With r2SCAN, we obtain for the (100) surface of VNi5 (Cmmm) (5.2 Å film) a density of states within about 0.2 eV of the Fermi level of 1.205 states/eV per atom.